With RPBE//r²SCAN+rVV10, we obtain for a neutral Bi atom on Si's site in clean Si(001)-2×1 at an in-plane strain of −1.5% (lateral cell area of 2.29 nm²) (remark: r2SCAN+rVV10 missed its lab check; may include the trapping of the dopant's carrier; the reference's carrier lies at the surface, so it depends on that one's depth) a segregation energy from the ninth to the top atomic layer, negative if favourable of -2.32 eV, an E_seg(9→2), negative = favourable of -0.72 eV, an E_seg, 9th → 3rd layer, between dimer rows (negative if favorable) of -0.46 eV, a segregation energy from the ninth to the third atomic layer (under a dimer row), negative if favourable of -0.23 eV, an E(layer 4, between dimer rows) − E(layer 9) of -0.41 eV and a segregation energy from layer 9 to layer 4 (beneath a dimer row), negative if favorable of -0.21 eV.